(11-20) Zr2Ni3CuGa2 surface [P3m1], 10.2 Å slab by r²SCAN -> average distance from each atom to its closest neighbor 2.472 angstrom, film thickness (nucleus to nucleus) 8.334 angstrom, minimum nearest-neighbour distance 2.365 angstrom